Formula & Space group & Functional & E_form [eV/atom] \\
\hline
rhombohedral InGaSc5Sb7 & R3m, no. 160 & r²SCAN & -0.50 \\